Task: estimate the HSE06 result for F on S's site in GeS2 (P42/nmc).
Answer: trap level E_t − E_v (1+/0) 0.98 eV, trap depth E_c − E_t (1+/0) 1.28 eV, trap level E_t − E_v (0/1-) 1.40 eV and trap depth E_c − E_t (0/1-) 0.86 eV